Simulation summary

an antifluorite Li₂O (111)/trigonal Ge₂Sb₂Te₅ (0001) stack was studied in r²SCAN+rVV10 with HSE06 band edges, where its hole barrier from Li₂O into Ge₂Sb₂Te₅ equals -0.782 eV and its electron barrier from Ge₂Sb₂Te₅ into Li₂O equals 5.55 eV.

orthorhombic CaB₂O₄ (001) on tetragonal BaTiO₃ (210) was studied in r²SCAN+rVV10, where its W_sep equals 0.897 J m⁻², its minimum atom–atom distance between film and substrate equals 1.46 Å and its interface dipole potential equals -0.201 eV.

Within r²SCAN+rVV10, orthorhombic AlInN₂ (010) [wurtzite (10-10)] on orthorhombic SrH₂ (001) is found to have a W_sep of 1.44 J m⁻², a minimum atom–atom distance between film and substrate of 1.84 Å and an interface dipole potential of 1.68 eV.

Within r²SCAN+rVV10, monoclinic TaSb₂ (001) on pyrochlore Gd₂Sn₂O₇ (110) is found to have a minimum atom–atom distance between film and substrate of 1.80 Å and an interface dipole potential of -0.696 eV.

P63/mmc Zn(10-10) on R-3c TeO3(01-12) was studied in r²SCAN+rVV10, where its minimum atom–atom distance between film and substrate equals 2.03 Å and its interface dipole potential equals -3.51 eV.

Pnma SrTa2O6(101) on P-3m1 SnS2(0001) was studied in r²SCAN+rVV10, where its W_sep equals 0.324 J m⁻², its minimum atom–atom distance between film and substrate equals 2.95 Å and its interface dipole potential equals -0.376 eV.

fcc Al (100)/α-Ge₃N₄ (101̄0) was studied in r²SCAN+rVV10 with HSE06 band edges (remark: this method failed a lab check: a barrier's change between two metals on one substrate), where its electron barrier height equals 1.45 eV and its hole barrier height equals 2.37 eV.

monoclinic MoO₂ (101̄)/orthorhombic AlGaN₂ (100) [wurtzite (11-20)] was studied in r²SCAN+rVV10 with HSE06 band edges (remark: this method failed a lab check: a barrier's change between two metals on one substrate), where its electron barrier height equals 2.35 eV and its hole barrier height equals 2.04 eV.